First-principles data

La2AuAl6Ge4 in R-3m, neutral Al-on-Au antisite, 52-atom cell, from the pure elements by PET-OMAD-S (machine-learned potential) -> formation energy 2.45 eV
Cu₄Zn₂Si₂TeSe₇ in Cc, No. 9, middle dopant–dopant configuration by r2SCANh (remark: doubtful: it includes the strain energy of another functional's geometry) -> E_int of the pair (< 0 for attraction) -0.051 eV